Simulation summary

DFT (r2SCAN) run on SnMgO₂ (tin magnesium oxide) (space group P2₁/m), (010) surface, 3.5 Å slab finished: electron affinity = 2.74 eV